interstitial H in the near-interface region of the Al<sub>2</sub>O<sub>3</sub>/GaN(0001) system, 5.1 Å into amorphous Al<sub>2</sub>O<sub>3</sub> from interface 1, Ga face (0001) of GaN against Al<sub>2</sub>O<sub>3</sub>, bonded to 1 O at charge +1 and to 1 Al at charge -1 by HISS (remark: one site in one model; a metastable level in HSE06; the H stays a proton, with its electrons on the stack's own atoms; the same calculation in HSE06 missed its lab check) => thermodynamic charge transition level ε(0/-1) referenced to the GaN valence band maximum 1.51 eV
O vacancy near the interface of SiO<sub>2</sub> deposited on the polar faces of GaN, SiO<sub>2</sub>/GaN interface #1 (Ga-polar, (0001)), 0.7 Å on the amorphous SiO<sub>2</sub> side by HISS (remark: one site in one model; a metastable level in HSE06; the same calculation in HSE06 missed its lab check) => thermodynamic charge transition level ε(+2/+1) referenced to the GaN valence band maximum 2.51 eV, thermodynamic charge transition level ε(+1/0) referenced to the GaN valence band maximum 1.96 eV